{"formula": "reaction TiF4* + Al* → TiF3* + AlF* on Al-terminated γ-TiAl(110)", "xc": "harmonic transition-state theory on RPBE//rev-vdW-DF2", "remark": "may include the slab's own magnetism; the saddle is only one stage's, and another may be higher; DFT didn't follow the whole path", "common logarithm of the rate constant of the back reaction in s⁻¹ per site, at 300 °C and unit coverages": 6.3}